Within GGA-PBEsol, NaMgPO3 (space group Cmcm) is found to have a formation energy of -1.66 eV atom⁻¹.